## molybdenum monocarbide (space group P-6m2), Pt in solid solution, element-rich limits at μ<sub>i</sub> = μ<sub>i</sub>(pure element) or where a vacancy formation energy reaches zero, other compounds neglected
PBEsol on r²SCAN geometries results
remark: the same calculation in r2SCAN missed its lab check
Mo-rich equilibrium activation enthalpy of diffusion via V_Mo, with its most stable site as the zero of energy: 9.08 eV
equilibrium activation energy for diffusion by the Mo vacancy mechanism, relative to its most stable site (C-rich limit): 8.63 eV